Simulation summary

HSE06 run on W on Ga's site with added H near the interface of amorphous Al2O3 on β-Ga2O3(-201), 0.3 Å on the β-Ga2O3 side of interface 1 (remark: one site in one model; a metastable level; the passivant doesn't stay bonded at the defect; not checked against measurements) finished: ε(+3/+2) above the β-Ga2O3 valence band maximum = 3.41 eV, ε(+2/+1) above the β-Ga2O3 valence band maximum = 3.37 eV
r2SCAN run on H_i near the interface between amorphous SiO2 and β-Ga2O3(010), 1.6 Å deep in the amorphous SiO2 measured from interface #2, number of bonds: 1 to O for charge +1 e, 1 to Ga for charge -1 e (remark: one site in one model; includes a wider rearrangement of the stack; its depth differs with its charge; the same calculation in HSE06 missed its lab check) finished: ε(+1/-1) above the β-Ga2O3 valence band maximum = 2.41 eV